{"compound": "monoclinic NbHfMgC", "space_group": "P2/m", "system": "1 + 1 superlattice", "method": "PBEsol+DMFT", "largest lasting magnetic moment of any d shell in the paramagnetic regime [μ_B]": 0.097, "instantaneous d-shell moment (maximum over sites) [μ_B]": 1.719, "quasiparticle mass renormalization": 1.054}
{"compound": "orthorhombic Pt2NiCo", "space_group": "Pmmm", "system": "3 + 3 superlattice", "method": "PBEsol+DMFT", "largest lasting magnetic moment of any d shell in the paramagnetic regime [μ_B]": 1.264, "instantaneous d-shell moment (maximum over sites) [μ_B]": 1.797, "quasiparticle mass renormalization": 2.339}
{"compound": "rhombohedral In2Ti2N", "space_group": "R-3m", "method": "PBEsol+DMFT", "largest lasting magnetic moment of any d shell in the paramagnetic regime [μ_B]": 0.133, "instantaneous d-shell moment (maximum over sites) [μ_B]": 1.569, "quasiparticle mass renormalization": 1.179}
{"compound": "MoFePt2", "space_group": "P4/mmm", "method": "PBEsol+DMFT", "largest lasting magnetic moment of any d shell in the paramagnetic regime [μ_B]": 2.584, "instantaneous d-shell moment (maximum over sites) [μ_B]": 2.799}
{"compound": "Sr2MnZnO2SeS", "space_group": "P3m1", "system": "2 + 2 superlattice", "method": "PBEsol+DMFT", "largest lasting magnetic moment of any d shell in the paramagnetic regime [μ_B]": 4.783, "instantaneous d-shell moment (maximum over sites) [μ_B]": 4.806}
{"compound": "tetragonal Cd2Nb4TiZr", "space_group": "P-4m2", "system": "1 + 1 superlattice", "method": "PBEsol+DMFT", "largest lasting magnetic moment of any d shell in the paramagnetic regime [μ_B]": 0.260, "instantaneous d-shell moment (maximum over sites) [μ_B]": 1.788, "quasiparticle mass renormalization": 1.183}
{"compound": "hexagonal InV2C", "space_group": "P63/mmc", "method": "PBEsol+DMFT", "largest lasting magnetic moment of any d shell in the paramagnetic regime [μ_B]": 0.170, "instantaneous d-shell moment (maximum over sites) [μ_B]": 1.822, "quasiparticle mass renormalization": 1.238}
{"compound": "tetragonal Au3RhTiHf", "space_group": "P4mm", "system": "1 + 1 superlattice", "method": "PBEsol+DMFT", "largest lasting magnetic moment of any d shell in the paramagnetic regime [μ_B]": 0.332, "instantaneous d-shell moment (maximum over sites) [μ_B]": 1.633, "quasiparticle mass renormalization": 1.205}
{"compound": "tetragonal GaCo3Sc2Zr2", "space_group": "P4/mmm", "system": "4 + 4 superlattice", "method": "PBEsol+DMFT", "largest lasting magnetic moment of any d shell in the paramagnetic regime [μ_B]": 0.555, "instantaneous d-shell moment (maximum over sites) [μ_B]": 1.502, "quasiparticle mass renormalization": 1.595}
{"compound": "tetragonal InPtCoMg", "space_group": "P4/mmm", "system": "1 + 1 superlattice", "method": "PBEsol+DMFT", "largest lasting magnetic moment of any d shell in the paramagnetic regime [μ_B]": 0.386, "instantaneous d-shell moment (maximum over sites) [μ_B]": 1.375, "quasiparticle mass renormalization": 1.570}
{"compound": "hexagonal InNiPtY", "space_group": "P63mc", "method": "PBEsol+DMFT", "largest lasting magnetic moment of any d shell in the paramagnetic regime [μ_B]": 0.056, "instantaneous d-shell moment (maximum over sites) [μ_B]": 0.986, "quasiparticle mass renormalization": 1.135}
{"compound": "hexagonal MoNbN2", "space_group": "P63/mmc", "method": "PBEsol+DMFT", "largest lasting magnetic moment of any d shell in the paramagnetic regime [μ_B]": 0.096, "instantaneous d-shell moment (maximum over sites) [μ_B]": 1.653, "quasiparticle mass renormalization": 1.127}